{"formula": "MgSiO3", "sg": "Cmme, orthorhombic", "xc": "r2SCAN meta-GGA", "shear modulus [GPa]": 34, "Young's modulus [GPa]": 95, "experimental value": "MgSiO3 (bridgmanite, Pnma): shear modulus 184.2 GPa; MgSiO3 (phase not stated): Young's modulus 90 GPa (ceramic)"}
{"formula": "Mn2Pd", "sg": "Cmcm, orthorhombic", "xc": "r2SCAN meta-GGA", "shear modulus [GPa]": 37, "Young's modulus [GPa]": 101}
{"formula": "infinite-layer SrCuO2", "sg": "P4/mmm, tetragonal", "xc": "r2SCAN+U", "shear modulus [GPa]": 74, "Young's modulus [GPa]": 185}
{"formula": "AlN", "sg": "F-43m, cubic", "xc": "r2SCAN meta-GGA", "shear modulus [GPa]": 132, "Young's modulus [GPa]": 328, "experimental value": "AlN (P63mc): shear modulus 131 GPa; AlN (hexagonal, P63mc): Young's modulus 345 GPa"}